DFT results

Q: What does r2SCAN+rVV10 give for PaScF$_8$ (P4/mcc)?
A: The volume is 12 Å³ per atom.

Task: estimate the r2SCAN+U result for lithium cadmium vanadate (Cmcm).
Answer: magnetic moment 0.0 μB per atom

Task: estimate the r2SCAN+U+rVV10 result for Tl2NiMnCl6 (P4/mmm).
Answer: magnetic moment 0.0 μB per atom

Task: estimate the r2SCAN meta-GGA result for CaCu2O4 (Cmmm).
Answer: formation energy -1.4 eV per atom